Calculated properties

crystal; case; method; remark; excess energy over bulk rutile (space group P42/mnm) and isolated HF at 0 K [meV per cation]; E_bulk(parent crystal) − E_bulk(rutile, P42/mnm) [meV per cation]
brookite TiO₂(100) (Pbca, free-standing slab, 6 cation layers); planes indexed using lattice constants 9.2, 5.4, 5.1 Å, after adsorption of 1 HF on each face of the 28 Å² cell; PBEsol on r2SCAN+rVV10 geometries; "not checked against measurements; these methods wrongly put other TiO2 phases below rutile"; -4.8; -41.9